Simulation summary

Calculations on monoclinic Sr2Au2Ga3 intermetallic (space group C2/m) with DFT-r2SCAN yield a V/N of 24.6 Å3/atom.

With DFT-r2SCAN, we obtain for Ni5Zn2Ge (space group I4/mmm) a C11 of 266 GPa, a C12 of 125 GPa, a C13 of 171 GPa, a C33 of 229 GPa, a C44 of 113 GPa and a C66 of 85.3 GPa.

With r2SCAN+rVV10, we obtain for orthorhombic strontium indium aluminum sulfide SrInAlS4 (space group Cmcm) a magnitude of e²qQ/h at the In site of 138 MHz, a max. NQR freq. (In) of 22.1 MHz, an electric field gradient V_zz at Al of 0.80 ×10²¹ V/m², an asymmetry parameter of the electric field gradient at Al of 0.28, a magnitude of e²qQ/h at the Al site of 2.83 MHz and a max. NQR freq. (Al) of 0.837 MHz.

With DFT-r2SCAN, we obtain for BaPdSi2 (space group Pmmn) a magnitude of e²qQ/h at the Pd site of 72.5 MHz, a max. NQR freq. (Pd) of 21.0 MHz, an electric field gradient V_zz at Si of 1.06 ×10²¹ V/m² and an asymmetry parameter of the electric field gradient at Si of 0.76.